Simulation summary

Compound & Symmetry & Theory & Mean atomic volume [Å³ per atom] \\
\hline
LaPdPtAl2 & P4/nmm & r2SCAN & 19.6 \\
LiRh(IO$_3$)$_4$ & P-1 & r²SCAN+rVV10 & 13.9 \\